HSE predicts that CuYBaSe3 (Cmcm) has a computed band gap of 1.8 eV.
HSE predicts that Zn2HgTe2Se (Cmc2_1) has a computed direct gap Eg^dir of 1.42 eV and a computed band gap with SOC of 1.19 eV.